PBEsol on HSE06 geometries gives a B dopant on a Si site adjacent to a Si-on-Hf antisite in zircon-type hafnium orthosilicate (charge -2, spin 1/2, about Cs symmetry) a spin population summed over all B atoms of 0.00 electrons, a spin population summed over all Hf atoms of 0.02 electrons, a spin population summed over all O atoms of 0.38 electrons and a spin population summed over all Si atoms of 0.60 electrons.